PBEsol+D3(BJ) predicts that a (001) film of CaAg (about 14 Å thick, with Zn for the outermost Ag) has a workfunction of 3.12 eV.
LDA predicts that the (0 1 0) orthorhombic CoNiGe2 surface (Pmc2_1, orthorhombic) (d_slab = 5.9 Å) has a workfunction of 4.42 eV.
r2SCAN gives the (1 0 0) orthorhombic Pt2GeSi surface (Pmma, orthorhombic) (d_slab = 9.9 Å) a workfunction of 4.81 eV.
PBEsol gives the (001) surface of beta-Hg (I4/mmm) (13.3 Å film) a workfunction of 4.53 eV. In the lab, Hg (solid, R-3m) shows a work function of 4.49 eV (83 to 234 K, photoelectric threshold).
vdW-DF-cx predicts that the (11-20) trigonal Al3N2As surface (P3m1, trigonal) (d_slab = 9.8 Å) has a workfunction of 3.98 eV.
PBE predicts that the (10-11) surface of PtAs2 (P-3m1) (13.1 Å film) has a workfunction of 4.81 eV.
PBEsol predicts that the (11-20) hexagonal Co2PBr surface (P-6m2, hexagonal) (d_slab = 9.6 Å) has a workfunction of 5.26 eV.
PBE gives the (10-10) surface of delafossite AgCrO2 (R-3m) (4.4 Å film) (remark: not the ground state) a workfunction of 4.42 eV.
PBEsol predicts that the (1 1 0) full-Heusler Co2MnGa surface (d_slab = 8.0 Å) has a workfunction of 4.77 eV.
PBE predicts that the (1 1 1) L12 MnNi3 surface (d_slab = 4.1 Å) has a workfunction of 4.72 eV.
LDA gives the (0001) surface of Cu3Sn (P63/mmc) (8.4 Å film) (remark: doubtful: the k-mesh, or the interpolation on it, may be too coarse) a workfunction of 4.76 eV.
r2SCAN predicts that the (11-20) trigonal HfMoCN surface (P3m1, trigonal) (d_slab = 7.4 Å) has a workfunction of 4.06 eV.
rev-vdW-DF2 predicts that a freestanding sheet of tetragonal Fe2PCl (P4mm, tetragonal) (3-layer) (remark: doubtful) has a workfunction of 4.85 eV.
PBE predicts that the (11-20) rhombohedral RuRh surface (R-3m, rhombohedral) (d_slab = 5.3 Å) has a workfunction of 4.57 eV.
PBEsol predicts that the (1 1 0) tetragonal Hf2CN surface (P4/mmm, tetragonal) (d_slab = 6.8 Å) has a workfunction of 2.91 eV.
LDA gives a sheet of Zr2TiSSe5 (Cm) (2 layers) (remark: doubtful) a workfunction of 5.68 eV.
PBE gives the (1 1 1) face-centered cubic zirconium surface (d_slab = 12.9 Å) a workfunction of 4.22 eV. Experiment gives Zr (P63/mmc) a work function of 3.93 eV (photoelectric).
PBEsol gives the (0 0 1) orthorhombic manganese arsenide surface (Pnma, orthorhombic) (d_slab = 8.9 Å) a workfunction of 4.72 eV.
PBE predicts that the (1 1 0) monoclinic ZrTiSi4 surface (C2/m, monoclinic) (d_slab = 10.5 Å) has a workfunction of 3.32 eV.
PBEsol gives the (0 0 1) orthorhombic CoFe surface (Imma, orthorhombic) (d_slab = 7.9 Å) a workfunction of 5.01 eV.
PBEsol predicts that the (1 0 0) tetragonal ThCu2Ge2 surface (I4/mmm, tetragonal) (d_slab = 4.1 Å) has a workfunction of 4.24 eV.
LDA gives a sheet of Sn2GeTe5Se a workfunction of 5.27 eV.
r2SCAN gives the (100) surface of AgInSe2 (P4/nmm) (3.9 Å film) a workfunction of 4.37 eV.
PBEsol gives the (11-20) surface of delta-WN (P-6m2) (5.7 Å film) a workfunction of 4.54 eV. As measured, WN (phase not stated) has a work function of 5 eV.
PBEsol gives the (1 0 0) monoclinic niobium diarsenide surface (C2/m, monoclinic) (d_slab = 4.0 Å) a workfunction of 4.98 eV.
PW91 predicts that the (1 0 0) monoclinic In6Al surface (C2/m, monoclinic) (d_slab = 17.5 Å) has a workfunction of 3.92 eV.
BLYP gives the (1 1 0) orthorhombic HfWCo surface (Fmmm, orthorhombic) (d_slab = 8.5 Å) a workfunction of 3.43 eV.
WC predicts that a (110) film of NiFe (about 10 Å thick, with Mn for the outermost Fe) has a workfunction of 4.13 eV.
PBE predicts that the (1 1 0) cubic VCoSi surface (F-43m, cubic) (d_slab = 11.5 Å) has a workfunction of 4.41 eV.
PBE gives the (0 1 0) monoclinic IrPtSi2 surface (P2_1/m, monoclinic) (d_slab = 7.1 Å) a workfunction of 4.92 eV.
PBE gives the (11-20) rhombohedral LaY surface (R3m, rhombohedral) (d_slab = 3.7 Å) a workfunction of 2.75 eV.
PBE predicts that the (10-10) hexagonal LiC6 surface (P6/mmm, hexagonal) (d_slab = 14.9 Å) has a workfunction of 5.47 eV.